DFT results

We ran PBE+D3(BJ) on SbGaSe2Te (R3m) and found that its V/N is 25.0 Å³/atom.
We ran rSCAN on a sheet of niobium disulfide (P-3m1) (thickness of 4 layers) and found that its density of states within about 0.2 eV of the Fermi energy is 0.540 states/eV per atom.